Compound	Space group	System	Theory	Result
Ge1 Te4 Y5	-	slab cut parallel to the (001) plane, approximately 9 Å thick, with La on the outermost Y sites	HSE06	vacuum work function 2.64 eV
O2 Sr1 Zn1	No. 152	fluorine incorporated on the oxygen sublattice, substitution level 1/18	r²SCAN	ΔE_sub 0.42 eV